Simulation summary

compound	space group	case	functional	interstitial Cu migration barrier along the lowest-energy path [eV]
Gd3FeO6	Cmc21	-	r2SCAN (on a learned potential's structures, which DFT didn't relax again where its forces were small, with any size correction from that potential's own relaxations)	0.442
praseodymium dititanate (Pr2Ti2O7)	No. 227	ion: Cu, by: interstitial, directions: 1	r2SCAN (on a learned potential's structures, which DFT didn't relax again where its forces were small, with any size correction from that potential's own relaxations)	1.486